Simulation summary

zinc-blende indium(III) phosphide (F$\bar{4}$3m), gallium replacing phosphorus, +3 charge state, S = 1/2, symmetry close to Cs; r2SCAN on HSE06 geometries (remark: this charge is never the stable one); integrated spin density summed over all Ga sites 0.27 electrons; integrated spin density summed over all In sites 0.34 electrons; integrated spin density summed over all P sites 0.40 electrons